Calculated properties

TiN (Fm-3m), ordered alloy with tantalum at a site fraction x = 1/8 on the titanium sublattice, neutral Ti7TaN8 cell of symmetry Fm-3m, in tension along [100], other stresses relaxed
functional: PBEsol
remark: not checked against measurements; earlier instabilities weren't tested; the pure host has one before its peak
ideal tensile strength (first maximum of the true stress): 35.2 GPa
critical engineering strain εc at peak tensile stress: 12.5 %

fcc Cu Σ5 (310)[001] symmetric tilt GB with C on an interstitial site, one C atom per 0.20 nm² of GB area, tension normal to the GB at 0 K, lateral lattice parameters fixed, 40-site bicrystal, minimum width 3.6 Å, GB spacing 12 Å
functional: RPBE
remark: not checked against measurements; usually a few % past an instability
ideal tensile strength (ITS, max. normal stress): 11.8 GPa

W (Im-3m), ordered alloy with indium at a site fraction x = 1/16 on the tungsten sublattice, neutral W₁₅In supercell, space group Pm-3m, uniaxial tension along [100], transverse stresses relaxed
functional: RPBE
remark: not checked against measurements; earlier instabilities weren't tested
ideal tensile strength (first maximum of the true stress): 20.4 GPa
critical engineering strain εc at peak tensile stress: 16.4 %
relative change in ideal tensile strength (ITS) compared with the undoped material: -25.6 %

V (Im-3m), under [100] uniaxial tensile stress
functional: RPBE
remark: the same calculation in r2SCAN missed its lab check; in r2SCAN an instability sets in before the peak
ideal tensile strength (first maximum of the true stress): 16.2 GPa

TaAl3 (I4/mmm), D022 structure, in tension along [100], other stresses relaxed
functional: RPBE
remark: the same calculation in r2SCAN missed its lab check; in r2SCAN an instability sets in before the peak
ideal tensile strength (first maximum of the true stress): 19.2 GPa

InP (F-43m), ordered alloy with gallium at a site fraction x = 1/8 on the indium sublattice, cell formula In₇GaP₈, SG F-43m, charge 0, tensile axis [111], other σij = 0
functional: RPBE
remark: not checked against measurements; earlier instabilities weren't tested
ideal tensile strength (first maximum of the true stress): 8.88 GPa
critical engineering strain εc at peak tensile stress: 12.5 %
relative change in ideal tensile strength (ITS) compared with the undoped material: -4.5 %

TiO₂ (P4₂/mnm), rutile-type structure, uniaxial tension along [001], other stresses relaxed
functional: PBEsol
remark: the same calculation in r2SCAN missed its lab check; in r2SCAN an instability sets in before the peak
ideal tensile strength (first maximum of the true stress): 50.8 GPa

Sb₂Te₃ (R-3m), tetradymite structure, [2-1-10] tension, transverse and shear stresses relaxed
functional: r2SCAN+rVV10
remark: this method missed its lab check; in r2SCAN+rVV10 an instability sets in before the peak
ideal tensile strength (first maximum of the true stress): 7.58 GPa
ratio of theoretical strength to Young's modulus (σth/E): 0.133

LiF (Fm-3m), in tension along [111], other stresses relaxed
functional: r2SCAN
remark: this method missed its lab check; in r2SCAN an instability sets in before the peak
ideal tensile strength (first maximum of the true stress): 38.3 GPa
ratio of theoretical strength to Young's modulus (σth/E): 0.234

NaCl (Fm-3m), in tension along [110], other stresses relaxed
functional: RPBE
remark: the same calculation in r2SCAN missed its lab check; in r2SCAN an instability sets in before the peak
ideal tensile strength (first maximum of the true stress): 3.50 GPa

Os (P6₃/mmc), under [10-10] uniaxial tensile stress
functional: RPBE
remark: the same calculation in r2SCAN missed its lab check; in r2SCAN an instability sets in before the peak
ideal tensile strength (first maximum of the true stress): 47.6 GPa

SiC (F-43m), stretched along [100] with all other stress components relaxed to a constant 4 GPa hydrostatic pressure, stress and strain in excess of their hydrostatic values
functional: r2SCAN
remark: not checked against measurements
ideal tensile strength (first maximum of the true stress): 105.1 GPa
critical engineering strain εc at peak tensile stress: 35 %

Rh₂Si (Pnma), Co₂Si-type phase, cell edges b < a < c, stretched along [001] with zero transverse and shear stresses
functional: RPBE
remark: the same calculation in r2SCAN missed its lab check
ideal tensile strength (first maximum of the true stress): 9.83 GPa

CoAl (Pm-3m), in tension along [211], other stresses relaxed
functional: RPBE
remark: the same calculation in r2SCAN missed its lab check
ideal tensile strength (first maximum of the true stress): 20.8 GPa

Si2N2O (Cmc21), sinoite structure, axes c < b < a, in tension along [010], other stresses relaxed
functional: HSE06 on r2SCAN geometries
remark: the same calculation in r2SCAN missed its lab check
ideal strength in tension, estimated at the strain where the r2SCAN stress peaks: 54.5 GPa

Pd₂Al₃ (P-3m1), D5₁₃ structure, uniaxial tension along [10-10], all other stress components relaxed
functional: r2SCAN
remark: this method missed its lab check
ideal tensile strength (first maximum of the true stress): 15.6 GPa
ratio of theoretical strength to Young's modulus (σth/E): 0.082

a perfect crystal of C11b MoSi2, pulled normal to (101) at 0 K with the lateral lattice held and no shear, in its smallest cell, which allows no slip
functional: RPBE
remark: not checked against measurements
ideal tensile strength (ITS, max. normal stress): 38.4 GPa

In₂O₃ (Ia-3), bixbyite structure, uniaxial tension along [111], other stresses relaxed
functional: PBEsol
remark: the same calculation in r2SCAN missed its lab check; earlier instabilities weren't tested
ideal tensile strength (first maximum of the true stress): 13.9 GPa

Ge (Fd-3m), ordered alloy with selenium at a site fraction x = 1/16 on the germanium sublattice, cell formula Ge₁₅Se, SG F-43m, charge 0, tensile axis [111], other σij = 0
functional: RPBE
remark: not checked against measurements; earlier instabilities weren't tested
ideal tensile strength (first maximum of the true stress): 7.58 GPa
critical engineering strain εc at peak tensile stress: 18.2 %
relative change in ideal tensile strength (ITS) compared with the undoped material: -30.5 %

a perfect crystal of fcc Au, pulled normal to (111) at 0 K with the lateral lattice held and no shear, in its smallest cell, which allows no slip
functional: r2SCAN
remark: not checked against measurements
ideal tensile strength (ITS, max. normal stress): 12.9 GPa